Simulation summary

Calculations on Ca₅Ir₂ICl (space group I4/mcm, no. 140) with PBEsol yield a shear modulus of 11 GPa and a Young's modulus of 30 GPa.
With r2SCAN, we obtain for ZrPt (space group P4/nmm, no. 129) a formation energy of -0.9 eV per atom. Experiment gives ZrPt (Cmcm) a formation enthalpy of -190 kJ/mol, or -0.99 eV/atom.
With r2SCAN, we obtain for Nb₂CSe₂ (space group P3̄m1, no. 164) a density of 6.56 g/cm³, a cohesive energy of 6.01 eV/atom and a states at Fermi level of 0.20 per eV per atom.
Calculations on Tl₂SrTi₂O₆ (space group I4/mmm, no. 139) with PBEsol yield a volume of 15 Å³ per atom.
With r2SCAN+rVV10, we obtain for the (001) face of CsGa(SeO₄)₂ (space group C2/m, no. 12) (remark: about 3.0 eV more on a face of like energy) a semilocal electron affinity of 1.64 eV and a semilocal ionisation energy of 5.45 eV.
Calculations on In₂IrO₆ (space group P4₂/mnm, no. 136) with r2SCAN+rVV10 yield a bulk modulus of 189 GPa.
With r2SCAN, we obtain for the (041) surface of HfW2B3 (space group Cmcm) a surface energy of 3.3 J/m².
Calculations on the (011̄1) face of SrMg₂N₂ (space group P3̄m1, no. 164) with r2SCAN yield a surface energy of 0.8 J/m².